DFT results

At the DD-PBE0 on HSE06 geometries level, a vacancy of In in zinc-blende InP (F-43m) (charge -2, spin 1/2, about C3v symmetry, nucleus: P with 3 In at 2.56 Å, with the most spin) (remark: the isotropic part lacks core polarization) shows an isotropic ³¹P hyperfine coupling a of 258 MHz and an axial ³¹P hyperfine coupling b (A∥ = a + 2b) of 218 MHz.
According to a mean-field microkinetic model on optB88-vdW//rev-vdW-DF2 (worse than guessing on published processes), thermal atomic layer deposition of NiSi from Ni(PF<sub>3</sub>)<sub>4</sub> followed by SiH<sub>3</sub>CH<sub>3</sub> on the mixed Ni/Si-terminated NiSi(111) surface (doses: 10 Pa for 2 s then 100 Pa for 10 s, with 5 s purges) (remark: this model missed its lab check; saturation is unsure, as dense layers rebuild the surface; no growth of NiSi, with solid SiC favoured; that may be false, as this functional puts deposition too far uphill) has a net Ni growth per cycle (100 °C) of 0.00 atoms/nm² and a net Si growth per cycle (100 °C) of 0.00 atoms/nm².
According to rev-vdW-DF2, an ordered monolayer of the sulfonic acid C4H10O3S (R-SO3H → RSO3* + ½ H2, R = butyl) on unmodified molybdenum (110) (3.58 molecules/nm², 1 per cell) (remark: this kind of calculation missed its lab check; such tilts were far too large) has a tilt of the tails from the surface normal of 67 degrees.
At the HSE06 on r2SCAN geometries level, an O atom (bonded to 1 In, 1 Ga and 1 Zn; 3.56 Å from the defect) at an O vacancy holding one H (charge -1; as H on metal; the missing O was bonded to 2 In, 1 Ga and 1 Zn; nearest metals In at 2.0 Å, In at 2.2 Å, Ga at 2.2 Å, Zn at 2.3 Å and Ga at 3.5 Å) in amorphous InGaZnO_x (In/Ga/Zn molar ratio 1/3/2) (remark: such values missed their lab check; a learned potential made the glass; metals trap two of the electrons, and in HSE06 such forms are almost never as stable as charge +1) shows a quadrupole coupling C_Q of ¹⁷O of 5.53 MHz.
According to transition-state theory on ωB97M-V//r2SCAN+rVV10, Mo(CO)6 adsorbed on a full inhibitor layer of trichloro(propyl)silane (bound by Si(nPr)Cl3 + H* → SiC3H7Cl2* + HCl; 2.7 per nm²) on OH-terminated amorphous Al<sub>2</sub>O<sub>3</sub> (7.2 OH nm⁻²) (1.11 nm² surface unit cell, gas-phase pressure of 10 Pa) (remark: not checked against measurements; one patch of a glass that a learned potential made; the slab has a lower form; with estimated vibrations) has a log10 of the equilibrium fractional coverage by the intact molecule, ignoring reactions (250 °C) of -5.6.
According to CCSD(T)//PBE0-D3(BJ), the gas-phase reaction AlCl3(NHMe2) → AlCl3 + HNMe2 has a bond dissociation enthalpy at 298 K of 182.3 kJ/mol.
According to RPBE//rev-vdW-DF2, the reaction Co(Me-amd)2* → Co(CH3NC(CH3)NCH2)(Me-amd)* + H* on Co(0001) (Me-amd: N,N'-dimethylacetamidinate) (remark: this method puts whole depositions too far uphill) has a reaction energy (each species adsorbed separately) of 0.32 eV.
According to DFT (r2SCAN), a Zn atom (bonded to 4 O; 3.65 Å from the defect) at an O vacancy holding one H (charge +1; as H on metal; the missing O was bonded to 2 Ga and 1 Zn; nearest metals Ga at 1.7 Å, Zn at 1.8 Å, Ga at 2.1 Å, Zn at 3.6 Å and In at 3.6 Å) in melt-quenched amorphous InGaZnO<sub>4</sub> (quench rate 3 K/ps) (remark: such values missed their lab check; a learned potential made the glass; includes a lasting rearrangement of the glass) has a quadrupole coupling C_Q of ⁶⁷Zn of 27.6 MHz and a field-gradient asymmetry η of 0.69.
At the ωB97X-D3(BJ) level, the transition state of the gas-phase ligand exchange Si(CH3)3(N(CH3)2) + Si2H6 → SiH(CH3)2(N(CH3)2) + CH3SiH2SiH3 (singlet PES) shows a Si-C distance (forming bond) of 2.12 Å and a Si-C Mayer bond order (forming bond) of 0.64.
According to a collision-limit estimate on PBE0-D3(BJ), the gas-phase reaction Hf(NMe2)3(OH) → Hf(NMe2)3 + OH (remark: not checked against measurements) has a log10 of an upper bound on the high-pressure rate constant in s⁻¹ (200 °C) of -42.1, a log10 of an upper bound on the high-pressure rate constant in s⁻¹ (300 °C) of -31.9 and a log10 of an upper bound on the high-pressure rate constant in s⁻¹ (400 °C) of -24.7.
According to r2SCAN+rVV10, the clean Ru(0001) surface after uptake of 1.3 Cl atoms/nm² (in-plane supercell area: 0.76 nm2) has a number of broken back bonds in the cell of 0.0.
According to PBE0-D3(BJ)//ωB97X-D3(BJ), the gas-phase dissociative ionization e⁻ + TeCl(SMe) → Te(SMe) + Cl⁺ + 2 e⁻ (remark: not checked against measurements) has a thermochemical threshold energy at 0 K of 15.59 eV.